First-principles data

Task: estimate the r2SCAN0 result for orpiment (As₂S₃).
Answer: Debye temperature (Θ_D) 175 K
Experiment gives As2S3 (amorphous) a Debye temperature of 171 K (from elastic constants, sound velocities).

Q: What does PBE0 give for PbF₂ (Fm3̄m)?
A: The Debye temperature (Θ_D) is 232 K.
Experiment gives it a Debye temperature of 221.2 K (fluorite, single crystal, 300 K, from elastic constants, from Hill average velocities, ultrasonic pulse).

Task: estimate the HSE06 result for γ-Si3N4 (Fd-3m).
Answer: Debye temperature (Θ_D) 1337 K
Experimentally, Si3N4 (amorphous) has a Debye temperature of 985 K.

Task: estimate the B3LYP result for YLF (LiYF₄).
Answer: Debye temperature (Θ_D) 439 K